At the HSE06 + SOC level, holes in the valence band of Bi₈Te₉ (space group R-3m) shows a thermopower at 900 K for a doping level of 1e+18 cm⁻³ of -40 uV/K, a thermopower at 900 K for a doping level of 1e+19 cm⁻³ of -37 uV/K, a thermopower at 900 K for a doping level of 1e+20 cm⁻³ of -14 uV/K and a thermopower at 900 K for a doping level of 1e+21 cm⁻³ of 52 uV/K.
At the r²SCAN level, SrHo₂S₄ (space group Pnma) (temp. 300 K) shows a 50% thermal conductivity accumulation frequency at 100 nm grain size of 53 cm^-1 and a 90% thermal conductivity accumulation frequency at 100 nm grain size of 118 cm^-1.
According to HSE06 + SOC, holes in the valence band of La₂PdS₃ (space group C2/c) has a peak thermoelectric power factor per relaxation time at room temperature of 13 ×10¹⁰ W/(m K² s), a peak thermoelectric power factor per relaxation time at 600 K of 24 ×10¹⁰ W/(m K² s) and a peak thermoelectric power factor per relaxation time at 900 K of 30 ×10¹⁰ W/(m K² s).
According to r2SCAN+U, ZnMnP2O7 (space group P21/c) (at 300 K) has an ω at 50% κ_ph accumulation of 57 cm^-1 and an ω at 90% κ_ph accumulation of 168 cm^-1.